r2SCAN+rVV10 gives LaSn2 [No. 74] (nonmagnetic calculation) a density of 7.14 g/cm^3, a cohesive energy per atom of 4.37 eV atom⁻¹ and a density of states at the Fermi level of 0.47 per eV per atom.
DFT (r2SCAN) gives SmRh2B2C [No. 123] a density of 8.59 g/cm^3 and a density of states at the Fermi level of 0.322 per eV per atom.